Computed values

formula  symmetry  case  theory  remark  result
m-zirconium(IV) oxide  -  Al(Zr)-Al(Zr) associate, charge -1, spin 1/2, about C1 symmetry, nucleus: Zr with 7 O at 2.09 to 2.25 Å, 3.42 Å from the atom with the most spin  DD-PBE0 on HSE06 geometries  this charge is never the stable one  Voronoi spin population of the atom -0.003 electrons
wurtzite zinc monoxide  P63mc  V(O)-Ag(Zn) associate, charge 0, spin 1/2, about Cs symmetry, nucleus: Zn with 3 O at 1.94 to 1.95 Å, 2.77 Å from the atom with the most spin, mean of 2 alike  HSE06  this charge is never the stable one  quadrupole coupling constant of ⁶⁷Zn 34.5 MHz; η 0.06; Voronoi spin population of the atom 0.139 electrons; net s-electron spin within the atom's projector augmented-wave sphere 0.017 electrons; p-projected spin magnetization within the atom's PAW sphere 0.029 electrons; d-projected spin magnetization within the atom's PAW sphere 0.009 electrons
amorphous In-Ga-Zn-O (In:Ga:Zn = 1:1:4)  -  O atom (bonded to 1 In, 1 Ga and 1 Zn; 2.64 Å from the defect) at an O vacancy holding two H (charge 0; as two H on metals; the missing O was bonded to 2 In and 2 Zn; nearest metals In at 2.0 Å, Zn at 2.1 Å, Zn at 2.2 Å, In at 2.9 Å and Ga at 3.1 Å)  LAK on r2SCAN geometries  such values missed their lab check; a learned potential made the glass  ¹⁷O quadrupole coupling constant (C_Q) 4.56 MHz
HfZrO4  Pc  Sc on Hf's site next to Si on Hf's site, polar orthorhombic phase, Hf and Zr in alternate (001) planes, charge 0, spin 1/2, about C1 symmetry, nucleus: O with 1 Si at 1.88 Å, 1 Hf at 2.10 Å and 1 Zr at 2.24 Å, 2.21 Å from the atom with the most spin  r2SCAN on HSE06 geometries  a lower, rearranged state exists; in a test radical the isotropic part was over 25% off the all-electron value  ¹⁷O A_iso -64.2 MHz; ¹⁷O anisotropic hfi parameter (A∥ − a)/2 -44.3 MHz
α-aluminum(III) oxide  R-3c  point defect Se(O), charge +1, spin 1/2, about C2 symmetry, nucleus: O with 4 Al at 1.89 to 2.05 Å, 2.72 Å from the atom with the most spin, mean of 2 alike  r2SCAN on HSE06 geometries  this charge is never the stable one; in a test radical the isotropic part was over 25% off the all-electron value  ¹⁷O A_iso -36.6 MHz; ¹⁷O anisotropic hfi parameter (A∥ − a)/2 -13.8 MHz
wurtzite AlN  P63mc  Mn on Al's site, net spin 3 μB at charge +1 and 4 μB at charge 0  DD-r2SCAN  such barriers missed their lab check, and real ones can be far lower  Marcus-theory energy barrier to hole capture, initial charge 0 0.21 eV
amorphous In-Ga-Zn oxide (In:Ga:Zn = 3:1:2)  -  metal with a share of the trapped electrons at interstitial H (charge -1; with two electrons trapped on metals)  HSE06 on r2SCAN geometries  such values missed their lab check, which had only other elements; a learned potential made the glass; most sites may ionize in a larger cell; some sites aren't minima in HSE06; most sites include a lasting rearrangement of the glass; most sites are probably less stable than at charge +1  ¹¹⁵In NMR quadrupolar coupling magnitude abs(C_Q), averaged over the 8 sites with 5 In–O bonds each 210 MHz
oxidation of the Si–Ge bond in SiH2(OH)-GeH3 (a cluster model of SiGe) by aqueous H2O2 in the presence of HCl  -  3 additional explicit water molecules, 1 M preassociated etchant, stepwise oxidation  ωB97M-V/SMD//B3LYP-D4  this method missed its lab check  relative Gibbs energy of the pre-reactive complex (25 °C, separated reactants as zero) 19.6 kJ/mol; ΔG_TS1 vs. isolated reactants (Si–O bond making plus 2 H transfers, T = 25 °C) 46.0 kJ/mol; free energy ΔG of the reaction intermediate referenced to infinitely separated reactants (adduct, 25 °C) 35.3 kJ/mol; Gibbs free energy of TS2 relative to the free reactants at 25 °C (Ge–O forms, Si–Ge breaks, O–O breaks and 2 H transfers) 85.7 kJ/mol; G_rel of the product complex (25 °C, reference: infinitely separated reactants) -453.7 kJ/mol
reaction 6 Al(C2H5)3(g) + 1/2 [ScI3]2(g) → Al3Sc(s) + 3 Al(C2H5)2I(g) + 6 C2H4(g) + 6 C2H6(g)  -  -  r2SCAN+rVV10//rev-vdW-DF2  this method missed its lab check, putting depositions too far uphill  reaction energy without zero-point or thermal corrections 0.85 eV; reaction free energy ΔG(T = 200 °C, pi = 1 bar for each gas) -4.34 eV; reaction free energy ΔG(T = 300 °C, pi = 1 bar for each gas) -5.35 eV; reaction free energy ΔG(T = 400 °C, pi = 1 bar for each gas) -6.33 eV
deposition of MoSi2(s) from MoBr4(g) and 6 Si2Cl6(g), releasing 4 SiBrCl3(g) and 6 SiCl4(g)  -  -  rev-vdW-DF2  this method missed its lab check, putting depositions too far uphill  reaction energy without zero-point or thermal corrections -3.88 eV; reaction free energy ΔG(T = 200 °C, pi = 1 bar for each gas) -5.47 eV; reaction free energy ΔG(T = 300 °C, pi = 1 bar for each gas) -5.75 eV; reaction free energy ΔG(T = 400 °C, pi = 1 bar for each gas) -6.03 eV
the aqueous cleavage of the Si-C bond of Si(OSiH3)(OH)2-CH3 (a cluster model of a low-k organosilicate) by HF with H3O⁺  -  3 further explicit waters, etchant at 1 mol/L, its parts already together, associative path  ωB97M-V/SMD//B3LYP-D4  this method missed its lab check  activation free energy at 25 °C (largest rise from the reactants or any earlier minimum) 157.8 kJ/mol; log10 of the Eyring rate constant per bond (s⁻¹) at 25 °C and 1 M preassociated etchant -14.9
oxidation of the Si-Si linkage in SiF3-SiH2OH (a molecular model of silicon) in aqueous media with H2O2 as the oxidant  -  extra explicit H2O: 3, etchant: 1 mol/L, reaction type: multistep oxidation  ωB97M-V/SMD//B3LYP-D4  this method missed its lab check; the change with temperature is unreliable  activation free energy at 80 °C (largest rise from the reactants or any earlier minimum) 62.3 kJ/mol; base-10 logarithm of the per-bond Eyring rate in s⁻¹ at 80 °C and an etchant concentration of 1 mol L⁻¹ 3.7
a-In-Ga-O (cation ratio In:Ga = 3:1)  -  O atom (bonded to 2 In and 2 Ga; 3.59 Å from the defect) at an O vacancy holding two H (charge +2; as one H on metal and a hydroxyl; the missing O was bonded to 2 In and 2 Ga; nearest metals Ga at 1.8 Å, In at 2.4 Å, Ga at 2.4 Å, In at 2.4 Å and Ga at 3.4 Å)  LAK on r2SCAN geometries  such values missed their lab check; a learned potential made the glass  ¹⁷O quadrupole coupling constant (C_Q) -1.89 MHz
antiparallel CdCl2/HfSe2 heterobilayer with AbC BaC stacking (CdCl2 on top)  -  sites labeled bottom to top, uppercase for anions and lowercase for cations, strained to the same lattice parameter  optB86b-vdW  not checked against measurements; sensitive to the choice of valence shells  ΔE vs. AbC AcB stacking 8.05 meV per unit cell; interlayer distance between facing atomic planes 3.109 Å
amorphous In-Ga-Zn-O (In:Ga:Zn = 4:1:1)  -  O atom (bonded to 3 In; 3.09 Å from the defect) at an O vacancy with one H 2.9 Å away (charge -1; as H on metal; the missing O was bonded to 3 In and 1 Zn; the metals nearest to the vacant site are In at 1.9 Å, In at 2.1 Å, Zn at 2.2 Å, In at 2.2 Å and In at 3.6 Å)  HSE06 on r2SCAN geometries  such values missed their lab check; a learned potential made the glass; it may ionize in a larger cell; metals trap two of the electrons, and in HSE06 such forms are almost never as stable as charge +1  ¹⁷O quadrupole coupling constant (C_Q) 5.23 MHz
Si-rich hydrogenated amorphous silicon nitride (a-SiN:H, 13 at.% H, Si52N56H16 supercell)  -  reaction Si-Si + H2 → Si-H + H-Si of one molecule with one Si-Si bond, at one 2.6 Å Si–Si bond selected for a low-lying TS, attacked centre linked to 2 N and 2 Si, leaving centre to 1 N and 3 Si with its back bonds at 109°, 112° and 126° to that bond  r2SCAN on r2SCAN+rVV10 geometries  not checked against measurements; the glass is a bond-switching model  energy of the molecular precursor state relative to the gas-phase molecule plus the empty glass -0.01 eV
Bi atom occupying an Ir site in amorphous Ir45Ta55  -  mean value over the sites sampled  r²SCAN  this method missed its lab check; a learned potential made the glass; only 1 site gave a value; sites were chosen for an easy hop of the host's atom  Q − Q_self for the vacancy hop, with Ir as the self-diffusing atom (barrier difference less binding) -0.82 eV
ZnMgO2  Pmc21  point defect Ce(Zn), chemically ordered alloy, elemental reservoirs (Δμi = 0 for all species)  rev-vdW-DF2 with HSE06 band edges  an unsure finite-size correction; not checked against measurements  E_form (EF at midgap) -3.76 eV; most stable charge state with the Fermi level at midgap 2 e
Ag atom occupying an Ir site in amorphous Ir45Ta55  -  mean value over the sites sampled  r²SCAN  not checked against measurements; a learned potential made the glass; only 2 sites gave a value  ΔE_sub, reference: bulk Ag, bulk Ir 2.01 eV
(101) surface of α-cristobalite SiO2 with OCH3 at a coverage of 4.9 nm⁻²  -  O atom (in HO2; bonded to H and O; donating an H bond to O) of reacted O2 (turned into HO2 (with H from the slab, on C)), coverage = 0.61/nm2  HSE06 ΔSCF on r2SCAN+rVV10 geometries  its lab check passed, but had no case like this; other products may be lower; less sure, as electrons probably drifted into a level that the hole pulls down  O 1s binding energy (referenced to the vacuum level of the adsorbate-free surface, calibrated to one measured line) 538.30 eV; O 1s binding energy shift relative to the substrate peak 1.50 eV
reaction of HF with Si(OH)3–Ge(GeH3)3 (model compound for SiGe) that cleaves the Si–Ge linkage in aqueous solution  -  with 3 extra explicit water molecules and 1 M etchant, via an associative route  r2SCAN-D4/SMD//B3LYP-D4  this method missed its lab check; the change with temperature is unreliable; ωB97M-V's barriers for Ge and SiGe are far above those from measured etch rates  base-10 logarithm of the per-bond Eyring rate in s⁻¹ at 80 °C and an etchant concentration of 1 mol L⁻¹ 4.9
NiCp(NO) adsorbed on Ni-terminated δ-Ni2Si(100) (axes b < a < c) precovered with 15.3 Si per nm²  -  1.05 nm² of surface per periodic cell  rev-vdW-DF2  -  net Bader charge of the adsorbate -2.11 e; adsorbate-induced work function change -0.40 eV; top harmonic vibrational frequency of the adsorbed species 3156 cm^-1
cation-codoped polar orthorhombic HfO2 containing Y (6.25% of cation sites) and V (6.25% of cation sites)  -  cell relaxed to zero stress, single Hf28Y2V2O64 SQS, all units switched together through Pbcm, oxygen penetrating the cation planes  r2SCAN+rVV10  -  average anion displacement during polarization switching, measured against the cations 0.755 Å; Z* of an anion averaged over its travel -2.05 e
amorphous Ga-Zn oxide (Ga:Zn = 1:5)  -  Zn atom (bonded to 4 O; 3.41 Å from the defect) at an O vacancy (charge +2; the missing O was bonded to 1 Ga and 3 Zn; nearest metals Zn at 2.3 Å, Zn at 2.4 Å, Zn at 2.5 Å, Ga at 3.1 Å and Zn at 3.4 Å)  r²SCAN  such values missed their lab check; a learned potential made the glass; includes a lasting rearrangement of the glass  C_Q (e²qQ/h) of ⁶⁷Zn 18.7 MHz; quadrupole asymmetry parameter η 0.43
copper dialuminide  I4/mcm  Ga randomly substituted for Al, concentration 9% on the aluminum sublattice, 6.2 per 100 sites overall  LDA on PBEsol geometries  -  N(EF) 0.33 states/(eV atom)
a-InGaZnO4 functionalized with OH at 6.9 groups/nm²  -  surface Ga atom (bonded to 4 O, and to O of the adsorbate; 2.3 Å below the adsorbate-free surface's top heavy atom) beside the adsorbed product of the step O-GaEt2* + H2O → O-GaEt(OH)* + C2H6 (earlier: GaEt3 binds at O-H and loses Et as C2H6), coverage = 0.86/nm2  PBEsol ΔSCF on r2SCAN+rVV10 geometries  its lab check passed, but had no case like this; one small patch, and a learned potential made the glass; the surface is metastable, as it has a lower form; the product may have lower forms  Ga 2p3/2 binding energy shift relative to the substrate peak 0.24 eV
RP Sr5Hf4O13  -  zero stress, Cmc2_1, axes of the ideal Ruddlesden-Popper cell with a ≤ b, single-domain, 0 K, clamped strain  LDA  not checked against measurements  lowest principal static dielectric constant 20.8; second-largest principal static dielectric constant 24.3; largest principal zero-frequency dielectric constant 28.9
interstitial H in non-crystalline In-Ti oxide of metal ratio In:Ti = 5:1  -  +1 charge state, OH with O bonded to In×2 (2.21/2.24 Å), d(H···O) = 1.97 Å to the next O  r²SCAN  a learned potential made the glass; this method's wavenumbers just missed their lab check  harmonic wavenumber of the O–H stretching mode 3534 cm^-1; O–H bond length 0.975 Å; Bader atomic charge of H 0.57 e
a-In-Zn-O (cation ratio In:Zn = 1:2)  -  Zn atom (bonded to 4 O; 2.61 Å from the defect) at interstitial H (charge +1; as a hydroxyl; nearest metals Zn at 2.3 Å, Zn at 2.4 Å, Zn at 2.6 Å, Zn at 2.6 Å and Zn at 2.6 Å)  LAK on r2SCAN geometries  such values missed their lab check; a learned potential made the glass  C_Q (e²qQ/h) of ⁶⁷Zn 25.9 MHz
AlEt3 adsorbed on hydroxylated bixbyite In2O3(111), with 3.4 bridging OH per nm²  -  coverage 0.56 per nm², reacted: split into AlC4H10 (on O) and C2H5 (on O), 1 Al-C bond opened  r2SCAN+rVV10  not checked against measurements; electrons probably enter the slab's conduction band, so it's sensitive to the cell and method; counts from the monomer, though the vapour can be largely dimers; other products may be lower  adsorption energy of the reacted state relative to the gas-phase molecule (negative if exothermic) -3.07 eV
HCHO* → CH2* + O* on Cp-precovered Ir(111) (1.9 Cp/nm²)  -  1.61 nm² of surface per periodic cell  harmonic transition-state theory on optB88-vdW//rev-vdW-DF2  the same calculation in rev-vdW-DF2 missed its lab check on clean surfaces' barriers; an adsorbed state may be short-lived; the layer has a lower arrangement that the search missed  300 °C reverse rate constant per site at unit coverages, log10(k/s⁻¹) 3.4
RhH(PF3)4(g) + 1/2 O3(g) = Rh(s) + 4 PF3(g) + 1/2 O2(g) + 1/2 H2O(g)  -  -  RPBE//rev-vdW-DF2  this method missed its lab check, putting depositions too far uphill  reaction energy without zero-point or thermal corrections -0.37 eV; reaction free energy ΔG(T = 200 °C, pi = 1 bar for each gas) -3.15 eV; reaction free energy ΔG(T = 300 °C, pi = 1 bar for each gas) -3.69 eV; reaction free energy ΔG(T = 400 °C, pi = 1 bar for each gas) -4.22 eV